compound	symmetry	system	functional	atomic volume [Å^3/atom]
TiTaC₂	#123	+1% strain applied along the [100] axis	MACE-MPA-0 (machine-learned potential)	10.7